{"compound": "SrAlF6", "space_group": "Fm-3m, cubic", "system": "ε_biax = +2.4% in the (001) plane", "method": "HSE06 hybrid DFT", "lowest Γ-point phonon frequency excluding acoustic modes (imaginary reported as negative) [cm⁻¹]": 52.21}
{"compound": "Cs2Pt", "space_group": "Fm-3m", "method": "MACE-MPA-0+D3(BJ) (machine-learned potential)", "E_f [eV atom⁻¹]": 0.07}
{"compound": "NiPt4Al5", "space_group": "P4/mmm, tetragonal", "method": "PET-OMat-S (machine-learned potential)", "GH [GPa]": 29.52, "E_VRH [GPa]": 83.85, "single-crystal elastic constant C11 [GPa]": 176.5, "single-crystal elastic constant C12 [GPa]": 171.6, "single-crystal elastic constant C13 [GPa]": 171.2, "single-crystal elastic constant C33 [GPa]": 200.9}
{"compound": "Nb5Ru", "space_group": "P4/mmm, tetragonal", "system": "under uniaxial strain of +1.6% in the [100] direction", "method": "r2SCAN meta-GGA", "lowest Γ-point phonon frequency excluding acoustic modes (imaginary reported as negative) [cm⁻¹]": 76.06}
{"compound": "HfTiMnIr", "space_group": "P4mm, tetragonal", "method": "r2SCAN meta-GGA", "E_f [eV atom⁻¹]": -0.61}
{"compound": "MgNi2In", "space_group": "P63/mmc, hexagonal", "method": "r2SCAN meta-GGA", "V/N [Å³/atom]": 15.0}
{"compound": "Pb2Zn2SeSTe2", "space_group": "Pm, monoclinic", "method": "HSE06 hybrid DFT", "theoretical Eg [eV]": 1.63}
{"compound": "TiTaSnSe6", "space_group": "P3m1", "method": "vdW-DF-cx", "near-Fermi-level density of states (DOS, window half-width ≈ 0.2 eV) [states/eV per atom]": 0.351}